First-principles data

Task: estimate the PBE+U result for NaCo₄F₁₃ (I4̄, no. 82).
Answer: highest spin moment of any atom 3.190 Bohr magnetons

Q: What does LDA give for Pu2O2Se (P-3m1)?
A: The highest spin moment of any atom is 4.572 Bohr magnetons.